DFT results

ZB GaAs, pair made of an arsenic-on-gallium antisite defect and substitutional boron on the gallium site (As_{Ga}–B_{Ga}), charge +1, spin 1/2, about Cs symmetry, nucleus: As with 3 Ga at 2.46 to 2.47 Å and 1 As at 2.57 Å, 4.5 Å from the atom with the most spin; DD-PBE0 on HSE06 geometries; ⁷⁵As nuclear quadrupole coupling constant: 120 MHz; net spin within the atom's Voronoi cell: 0.193 electrons